r²SCAN run on Mn₂Hf₃Si₄ (#12), under biaxial strain of +2.25% in the (001) plane finished: D(E) averaged from about 0.2 eV below to about 0.2 eV above EF = 0.502 states/eV per atom, average in-plane stress (σxx + σyy)/2 (tensile > 0) = 7.420 GPa
HSE06 run on Mg₂HgZnS₄ (#160), 40% unlike-species pairs, R3m ordering finished: cell parameter a = 4.007 Å, c = 39.28 Å, mass density = 4.038 g cm⁻³, average nearest-neighbor distance = 2.428 Å
r2SCAN+rVV10 run on GeMoSe₃Te (#6), lattice fixed to that of SnMoSe₃Te finished: calculated band gap Eg = 0.00 eV
r²SCAN run on Zn₂Hg₂SeTe₃ (#8) (remark: doubtful: the gap is so narrow that the bands may be crossed or inverted) finished: calculated direct gap Eg,dir = 0.029 eV
PBEsol run on MoRu₄Al₃ (#69) (remark: doubtful: it relaxed to a cell whose proportions differ from the given one's by over 8%) finished: mean atomic volume = 13.5 Å^3/atom
r²SCAN run on K₂PdCd₂Cl₈ (#12) (remark: doubtful) finished: mh* (harmonic average over directions) = 3.911 m_0
mBEEF run on Ba₂CoB₂O₆ (#166), under biaxial strain of +1.2% in the (0001) plane (remark: doubtful: the average over energy may be far from the value at the Fermi level itself, and can even change the other way) finished: D(E) averaged from about 0.4 eV below to about 0.4 eV above EF = 0.255 states/eV per atom
AM05 run on TiV₃Co₄Ge₄ (#6) (remark: doubtful: it includes the strain energy of another functional's geometry) finished: ΔHf = -0.46 eV per atom
GW (G₀W₀@r2SCAN) run on Cd₆TiO₈ (#225), P = 2 GPa finished: calculated band gap Eg = 1.35 eV
OFR2 run on W₂FeB₂ (#127) finished: mean atomic volume = 10.4 Å^3/atom
PBEsol run on La₂Ni₄InSi₃ (#115) finished: mean atomic volume = 16.7 Å^3/atom
LDA run on CeY₂In₃ (#123) finished: D(E) averaged from about 0.2 eV below to about 0.2 eV above EF = 1.745 states/eV per atom, near-EF spin polarization = 43.79 %, largest atomic spin magnetic moment = 0.540 μ_B
PBEsol run on C₈H₁₈N₂S₄ (#12) (remark: doubtful: it includes the strain energy of another functional's geometry) finished: ΔHf = -0.15 eV per atom
PBEsol run on Ti2FeAuCo2Al2 (P-4m2) (remark: not the ground state) finished: elastic tensor component C13 = 170.4 GPa, elastic tensor component C33 = 223.9 GPa, elastic tensor component C44 = 114.0 GPa, largest atomic spin magnetic moment = 1.050 μ_B, Hill-averaged Poisson ratio = 0.321, speed of sound (longitudinal, polycrystalline) = 5.854 km/s
DSH run on BaNiO₃ (barium nickelate) (#186), under biaxial strain of +2.25% in the (0001) plane finished: calculated band gap Eg = 4.04 eV
r²SCAN run on CaCu (P63/mmc) finished: polycrystalline shear modulus in the Voigt-Reuss-Hill approximation = 13.78 GPa, Hill Young's modulus EH = 36.05 GPa, elastic tensor component C11 = 68.91 GPa, elastic tensor component C12 = 33.56 GPa, elastic tensor component C13 = 15.32 GPa, elastic tensor component C33 = 37.24 GPa